PBEsol + harmonic transition-state theory on rescaled r²SCAN geometries and vibrations run on cubic Pt [Fm-3m, No. 225], Br diffusing interstitially (remark: not checked against measurements; run without spin, though r2SCAN would give the crystal moments; the small cell strains the interstitial, raising its energy; the small cell strains the saddle, raising its energy; most of the impurity would be trapped at vacancies, so a measured diffusivity would be lower) finished: log10 of the diffusivity in m²/s (100 °C) = -13.4, log10 of the diffusivity in m²/s (400 °C) = -10.3, log10 of the diffusivity in m²/s (800 °C) = -8.8, activation energy of diffusion (Arrhenius slope at 400 °C) = 0.52 eV, log10 of the diffusion prefactor D0 in m²/s (400 °C) = -6.4